Calculated properties

r2SCAN+rVV10 gives borazine adsorbed on α-cristobalite SiO2(101) with 4.9 single silanols per nm² (molecular adsorption, coverage 0.61 nm⁻²) an E$_{def}$(surface) of 0.08 eV, an E$_{def}$(adsorbate) of 0.02 eV, an interaction energy (E$_{int}$) of the distorted fragments, adsorbate and surface of -0.65 eV and an adsorption energy contribution from nonlocal vdW correlation of -0.25 eV.